InBi₄ (space group C2/m) / r2SCAN+rVV10 / bulk modulus (K) 29.0 GPa / universal elastic anisotropy (AU) 14
Cr3Mn3B8 (space group Pmm2) / r²SCAN / bulk modulus (K) 236 GPa / universal elastic anisotropy (AU) 0.10